Computed values

Q: What does r2SCAN+rVV10 + transition-state theory with a kT/h prefactor give for a Si dangling bond (backed by two Si and one Ge, a model of the Pb1 centre) near the interface of SiO₂/Si₀.₇₅Ge₀.₂₅(001) strained to Si (1.0 Å into the Si0.75Ge0.25 from interface 1, total charge 0, reaction: Si• + HF → Si-F + H) (remark: one path at one site in one model; a route with other bond changes is lower; an end point may not be fully relaxed; more than one step, with one saddle converged; not checked against measurements)?
A: The log10(k_reverse [s⁻¹]) at 125 °C, incl. ZPE is -1.5 and the log10(k_reverse [s⁻¹]) at 400 °C, incl. ZPE is 4.6.

Task: estimate the r2SCAN + transition-state theory with a kT/h prefactor result for oxygen vacancy near the a-HfO₂/a-SiO₂ interface (1.5 Å into the amorphous SiO2 from interface 1, total charge 0, reaction: the O vacancy + H2 → 2 H on its cations) (remark: one path at one site in one model; the H2 is bound to the site; not checked against measurements).
Answer: log10(k_reverse [s⁻¹]) at 125 °C, incl. ZPE 3.3 and log10(k_reverse [s⁻¹]) at 400 °C, incl. ZPE 7.5

Task: estimate the RPBE + transition-state theory with a kT/h prefactor result for Si DB with N_2O backbonding near the Si₂N₂O/Si(001) interface (3.5 Å into the amorphous Si2N2O from interface 1, total charge 0, reaction: Si-H + HF → Si-F + H2) (remark: one path at one site in one model; the products have a lower arrangement; not checked against measurements).
Answer: log10(k_reverse [s⁻¹]) at 125 °C, incl. ZPE -7.8 and log10(k_reverse [s⁻¹]) at 400 °C, incl. ZPE 0.9

Task: estimate the r2SCAN + transition-state theory with a kT/h prefactor result for non-defect O atom near the interface of a-InGa₃Zn₂O₈ with an a-Al₂O₃ overlayer (4.0 Å into the amorphous InGa3Zn2O8 from interface 1, total charge +1, reaction: O-H → H on another O, sought towards the channel's middle) (remark: one path at one site in one model; the products have a lower arrangement; not checked against measurements).
Answer: log10(k_reverse [s⁻¹]) at 125 °C, incl. ZPE 7.6 and log10(k_reverse [s⁻¹]) at 400 °C, incl. ZPE 10.0

Q: What does LC-ωPBE + transition-state theory with a kT/h prefactor give for a dangling bond on a Ga atom back-bonded to two As and one O, near the interface between Al₂O₃ and GaAs(001) terminated by Ga (0.5 Å into the GaAs from interface 2, the lower cation-terminated (001) face of GaAs against Al2O3, total charge 0, reaction: Ga• + NH3 → Ga-NH2 + H) (remark: one path at one site in one model; the released atom ends up bonded, not free; not checked against measurements)?
A: The log10(k_reverse [s⁻¹]) at 125 °C, incl. ZPE is 5.1 and the log10(k_reverse [s⁻¹]) at 400 °C, incl. ZPE is 8.5.

Q: What does HISS + transition-state theory with a kT/h prefactor give for a germanium dangling bond back-bonded to three germanium atoms near the interface of SiO₂ with Ge(001) (0.7 Å into the Ge from interface 1, total charge +1, reaction: Ge-H + H on an anion → bare Ge + H2) (remark: one path at one site in one model; not checked against measurements)?
A: The log10(k_reverse [s⁻¹]) at 125 °C, incl. ZPE is 8.2 and the log10(k_reverse [s⁻¹]) at 400 °C, incl. ZPE is 10.4.

Task: estimate the HSE06 + transition-state theory with a kT/h prefactor result for a Si dangling bond back-bonded to three N atoms near the interface of Si₃N₄ on the polar faces of Al₀.₂₅Ga₀.₇₅N (5.1 Å into the amorphous Si3N4 from interface 2, the N face, (000-1), of Al0.25Ga0.75N against Si3N4, total charge +1, reaction: Si-H + H on an anion → bare Si + H2) (remark: one path at one site in one model; the H2 is bound to the site; not checked against measurements).
Answer: log10(k_reverse [s⁻¹]) at 125 °C, incl. ZPE 5.3 and log10(k_reverse [s⁻¹]) at 400 °C, incl. ZPE 8.7

Task: estimate the r2SCAN + transition-state theory with a kT/h prefactor result for a regular Zn-O bond near the interface of amorphous Al2O3 on amorphous In3GaZn2O8 (0.6 Å into the amorphous In3GaZn2O8 from interface 2, total charge 0, reaction: Zn-O + H2 → Zn-H + H-O) (remark: one path at one site in one model; may include a change elsewhere in the stack; not checked against measurements).
Answer: log10(k_reverse [s⁻¹]) at 125 °C, incl. ZPE 0.6 and log10(k_reverse [s⁻¹]) at 400 °C, incl. ZPE 5.9

Task: estimate the HISS + transition-state theory with a kT/h prefactor result for a Si dangling bond (back-bonded to two Ge and one O) near the HfO₂/SiO₂/Si₀.₇₅Ge₀.₂₅(001) interface with Si₀.₇₅Ge₀.₂₅ strained to Si (0.4 Å into the Si0.75Ge0.25 from interface 4, the lower (001) face of Si0.75Ge0.25 against SiO2, total charge 0, reaction: Si-H + H′2 → Si-H′ + HH′) (remark: one path at one site in one model; the same calculation in HSE06 missed its lab check).
Answer: log10(k_reverse [s⁻¹]) at 125 °C, incl. ZPE -18.4 and log10(k_reverse [s⁻¹]) at 400 °C, incl. ZPE -5.4

Q: What does HSE06 + transition-state theory with a kT/h prefactor give for a Ga dangling bond with two As and one O back-bond near the Al₂O₃/cation-terminated In₀.₅Ga₀.₅As(001) interface (0.5 Å into the In0.5Ga0.5As from interface 2, the lower cation-terminated (001) face of In0.5Ga0.5As against Al2O3, total charge +1, reaction: Ga-H → bare Ga + H in a nearby bond) (remark: one path at one site in one model; the bonds that change differ from those named; an end point may not be fully relaxed; the products have a lower arrangement; not checked against measurements)?
A: The log10(k_reverse [s⁻¹]) at 125 °C, incl. ZPE is 10.1 and the log10(k_reverse [s⁻¹]) at 400 °C, incl. ZPE is 11.5.

Q: What does r2SCAN+rVV10 + transition-state theory with a kT/h prefactor give for oxygen vacancy near the a-SiO₂/a-InGaZnO₄ interface (6.4 Å into the amorphous InGaZnO4 from interface 1, total charge 0, reaction: the O vacancy + H2 → 2 H on its cations) (remark: one path at one site in one model; may include a change elsewhere in the stack; not checked against measurements)?
A: The log10(k_reverse [s⁻¹]) at 125 °C, incl. ZPE is -2.7 and the log10(k_reverse [s⁻¹]) at 400 °C, incl. ZPE is 3.9.

Task: estimate the HSE06 + transition-state theory with a kT/h prefactor result for a Si dangling bond (backed by three Si, a model of the Pb1 centre) near the interface of Si₄O₅N₂/Si(001) interface (1.0 Å into the Si from interface 2, total charge -1, reaction: Si-H → bare Si + H in a nearby bond) (remark: one path at one site in one model; the products have a lower arrangement; a carrier stays in the bands, so the reacting atoms have another charge; this method missed its lab check).
Answer: log10(k_reverse [s⁻¹]) at 125 °C, incl. ZPE 9.2 and log10(k_reverse [s⁻¹]) at 400 °C, incl. ZPE 10.9

Q: What does r2SCAN + transition-state theory with a kT/h prefactor give for oxygen vacancy near the a-HfO₂/a-In₂O₃ interface (6.5 Å into the amorphous In2O3 from interface 1, total charge 0, reaction: the O vacancy + H2 → 2 H on its cations) (remark: one path at one site in one model; more than one step, with one saddle converged; not checked against measurements)?
A: The log10(k_reverse [s⁻¹]) at 125 °C, incl. ZPE is 5.1 and the log10(k_reverse [s⁻¹]) at 400 °C, incl. ZPE is 8.6.

Task: estimate the HSE06 + transition-state theory with a kT/h prefactor result for regular Ge-Ge bond near the GeO₂/Ge(001) interface (1.1 Å into the Ge from interface 1, total charge +1, reaction: Ge-H-Ge → Ge-Ge + H on a nearby anion) (remark: one path at one site in one model; more than one step, with one saddle converged; the products have a lower arrangement; not checked against measurements).
Answer: log10(k_reverse [s⁻¹]) at 125 °C, incl. ZPE -3.2 and log10(k_reverse [s⁻¹]) at 400 °C, incl. ZPE 3.6

Q: What does HSE06 + transition-state theory with a kT/h prefactor give for an N vacancy near the interface of Si3N4 on the polar faces of GaN (3.9 Å into the GaN from interface 1, the Ga face, (0001), of GaN against Si3N4, total charge +2, reaction: H in the N vacancy → the vacancy + H on a nearby anion) (remark: one path at one site in one model; a higher saddle may be missing; the products have a lower arrangement; not checked against measurements)?
A: The log10(k_reverse [s⁻¹]) at 125 °C, incl. ZPE is 1.1 and the log10(k_reverse [s⁻¹]) at 400 °C, incl. ZPE is 6.2.

Task: estimate the r2SCAN + transition-state theory with a kT/h prefactor result for a Si dangling bond bonded to two C atoms and one N atom near the interface between nitrided SiO₂ and 4H-SiC(11-20) (0.6 Å into the 4H-SiC from interface 1, total charge 0, reaction: Si• + HF → Si-F + H) (remark: one path at one site in one model; the products have a lower arrangement; not checked against measurements).
Answer: log10(k_reverse [s⁻¹]) at 125 °C, incl. ZPE -1.3 and log10(k_reverse [s⁻¹]) at 400 °C, incl. ZPE 4.7

Q: What does HISS + transition-state theory with a kT/h prefactor give for a threefold-coordinated Si atom (O_3≡Si•) near the interface of SiO₂ on Si(001) (model 2) (2.6 Å into the amorphous SiO2 from interface 1, total charge 0, reaction: Si-H → bare Si + H on a nearby anion) (remark: one path at one site in one model; the products have a lower arrangement; the same calculation in HSE06 missed its lab check)?
A: The log10(k_reverse [s⁻¹]) at 125 °C, incl. ZPE is 2.7 and the log10(k_reverse [s⁻¹]) at 400 °C, incl. ZPE is 7.1.

Task: estimate the HSE06 + transition-state theory with a kT/h prefactor result for a regular O atom near the interface of HfO2/SiO2 on Si(001) (1.3 Å into the amorphous SiO2 from interface 1, the upper (001) face of Si against SiO2, total charge +1, reaction: H in a bond of the channel → H on the interface's O) (remark: one path at one site in one model; not checked against measurements).
Answer: log10(k_reverse [s⁻¹]) at 125 °C, incl. ZPE -3.3 and log10(k_reverse [s⁻¹]) at 400 °C, incl. ZPE 3.5

Task: estimate the HISS + transition-state theory with a kT/h prefactor result for an O vacancy near the interface of a SiO₂ layer on the polar faces of GaN (1.2 Å into the amorphous SiO2 from interface 1, the Ga face, (0001), of GaN against SiO2, total charge +1, reaction: H in the O vacancy → the vacancy + H on a nearby anion) (remark: one path at one site in one model; the products have a lower arrangement; not checked against measurements).
Answer: log10(k_reverse [s⁻¹]) at 125 °C, incl. ZPE -4.7 and log10(k_reverse [s⁻¹]) at 400 °C, incl. ZPE 2.7

Task: estimate the r2SCAN+rVV10 + transition-state theory with a kT/h prefactor result for an N dangling bond (backed by two Si) near the interface of Si3N4 on Si(001) (3.0 Å into the amorphous Si3N4 from interface 1, total charge 0, reaction: N• + H2 → N-H + H) (remark: one path at one site in one model; the released atom ends up bonded, not free; an end point may not be fully relaxed; not checked against measurements).
Answer: log10(k_reverse [s⁻¹]) at 125 °C, incl. ZPE 2.0 and log10(k_reverse [s⁻¹]) at 400 °C, incl. ZPE 6.7

Task: estimate the HISS + transition-state theory with a kT/h prefactor result for a regular Hf-O bond near the interface of amorphous HfO2 on amorphous InGa3Zn2O8 (3.0 Å into the amorphous HfO2 from interface 1, total charge 0, reaction: Hf-O + H2O → Hf-OH + H-O) (remark: one path at one site in one model; a route with other bond changes is lower; an end point may not be fully relaxed; may include a change elsewhere in the stack; the products have a lower arrangement; not checked against measurements).
Answer: log10(k_reverse [s⁻¹]) at 125 °C, incl. ZPE 3.8 and log10(k_reverse [s⁻¹]) at 400 °C, incl. ZPE 7.8

Task: estimate the HSE06 + transition-state theory with a kT/h prefactor result for an undercoordinated In with one dangling bond, two bonds to As and one to O near the interface of HfO₂-capped, In-terminated InAs(001) (0.3 Å into the InAs from interface 1, the upper cation-terminated (001) face of InAs against HfO2, total charge 0, reaction: In• + HF → In-F + H) (remark: one path at one site in one model; the released atom ends up bonded, not free; not checked against measurements).
Answer: log10(k_reverse [s⁻¹]) at 125 °C, incl. ZPE 3.2 and log10(k_reverse [s⁻¹]) at 400 °C, incl. ZPE 7.4

Task: estimate the r2SCAN + transition-state theory with a kT/h prefactor result for oxygen vacancy near the a-Al₂O₃/a-InGaZnO₄ interface (2.4 Å into the amorphous InGaZnO4 from interface 1, total charge +2, reaction: H in the O vacancy + H on a nearby anion → the vacancy + H2) (remark: one path at one site in one model; not checked against measurements).
Answer: log10(k_reverse [s⁻¹]) at 125 °C, incl. ZPE 10.7 and log10(k_reverse [s⁻¹]) at 400 °C, incl. ZPE 11.8

Q: What does r2SCAN+rVV10 + transition-state theory with a kT/h prefactor give for a dangling bond on a Ga atom back-bonded to two Sb and one O, near the interface between Al₂O₃ and GaSb(001) terminated by Ga (0.2 Å into the GaSb from interface 1, the upper cation-terminated (001) face of GaSb against Al2O3, total charge 0, reaction: Ga• + H2 → Ga-H + H) (remark: one path at one site in one model; the released atom ends up bonded, not free; the products have a lower arrangement; not checked against measurements)?
A: The log10(k_reverse [s⁻¹]) at 125 °C, incl. ZPE is 4.2 and the log10(k_reverse [s⁻¹]) at 400 °C, incl. ZPE is 8.0.

Q: What does RPBE + transition-state theory with a kT/h prefactor give for missing O atom near the interface of an Al₂O₃ film on GaN(0001) (2.7 Å into the amorphous Al2O3 from interface 1, the Ga face, (0001), of GaN against Al2O3, total charge 0, reaction: the O vacancy + H2 → 2 H on its cations) (remark: one path at one site in one model; not checked against measurements)?
A: The log10(k_reverse [s⁻¹]) at 125 °C, incl. ZPE is -9.5 and the log10(k_reverse [s⁻¹]) at 400 °C, incl. ZPE is -0.1.

Q: What does RPBE + transition-state theory with a kT/h prefactor give for a regular Si-O bond near the interface of SiO2 on Si0.5Ge0.5(001) strained to Si (0.6 Å into the Si0.5Ge0.5 from interface 1, total charge 0, reaction: Si-O + H2 → Si-H + H-O) (remark: one path at one site in one model; not checked against measurements)?
A: The log10(k_reverse [s⁻¹]) at 125 °C, incl. ZPE is 6.9 and the log10(k_reverse [s⁻¹]) at 400 °C, incl. ZPE is 9.6.

Q: What does HISS + transition-state theory with a kT/h prefactor give for a regular O atom near the interface of amorphous Al2O3 on β-Ga2O3(-201) (3.4 Å into the amorphous Al2O3 from interface 2, total charge +1, reaction: O-H → H on another O, sought towards the channel's middle) (remark: one path at one site in one model; the products have a lower arrangement; not checked against measurements)?
A: The log10(k_reverse [s⁻¹]) at 125 °C, incl. ZPE is 8.9 and the log10(k_reverse [s⁻¹]) at 400 °C, incl. ZPE is 10.7.

Task: estimate the r2SCAN+rVV10 + transition-state theory with a kT/h prefactor result for V_O near the a-HfO₂/1L-WS₂ interface (3.2 Å into the amorphous HfO2 from interface 1, total charge +1, reaction: H in the O vacancy → the vacancy + H on a nearby anion) (remark: one path at one site in one model; the products have a lower arrangement; not checked against measurements).
Answer: log10(k_reverse [s⁻¹]) at 125 °C, incl. ZPE 9.5 and log10(k_reverse [s⁻¹]) at 400 °C, incl. ZPE 11.1

Q: What does HSE06 + transition-state theory with a kT/h prefactor give for non-defect Hf-O bond near the interface of a-InGaZn₄O₇ covered by a-HfO₂ (0.9 Å into the amorphous HfO2 from interface 1, total charge 0, reaction: Hf-O + H2 → Hf-H + H-O) (remark: one path at one site in one model; not checked against measurements)?
A: The log10(k_reverse [s⁻¹]) at 125 °C, incl. ZPE is 2.2 and the log10(k_reverse [s⁻¹]) at 400 °C, incl. ZPE is 6.8.

Task: estimate the r2SCAN + transition-state theory with a kT/h prefactor result for a regular Hf-O bond near the interface of HfO2 on Si(001) (1.7 Å into the amorphous HfO2 from interface 1, the upper (001) face of Si against HfO2, total charge 0, reaction: among the atoms of Hf-O + H2, a step that breaks Si-O and H-H and forms Si-H, O-Hf and O-H) (remark: one path at one site in one model; a more direct path may be much lower; an end point may not be fully relaxed; more than one step, with one saddle converged; not checked against measurements).
Answer: log10(k_reverse [s⁻¹]) at 125 °C, incl. ZPE 0.7 and log10(k_reverse [s⁻¹]) at 400 °C, incl. ZPE 5.9

Q: What does HSE06 + transition-state theory with a kT/h prefactor give for a Si₂Ge-back-bonded Ge dangling bond near the interface of SiO₂ with strain-free Si₀.₂₅Ge₀.₇₅(001) (0.9 Å into the Si0.25Ge0.75 from interface 1, total charge 0, reaction: Ge-H → bare Ge + H in a nearby bond) (remark: one path at one site in one model; the products have a lower arrangement; this method missed its lab check)?
A: The log10(k_reverse [s⁻¹]) at 125 °C, incl. ZPE is 8.8 and the log10(k_reverse [s⁻¹]) at 400 °C, incl. ZPE is 10.7.

Task: estimate the r2SCAN+rVV10 + transition-state theory with a kT/h prefactor result for a single oxygen vacancy near the interface between (100)-oriented orthorhombic Hf₀.₅Zr₀.₅O₂ and the amorphous SiO₂ beneath it (5.0 Å into the amorphous SiO2 from interface 1, total charge 0, reaction: Si-Si + a free H atom → Si• + H-Si, or a bridge of H) (remark: one path at one site in one model; may include a change elsewhere in the stack; not checked against measurements).
Answer: log10(k_reverse [s⁻¹]) at 125 °C, incl. ZPE -3.8 and log10(k_reverse [s⁻¹]) at 400 °C, incl. ZPE 3.3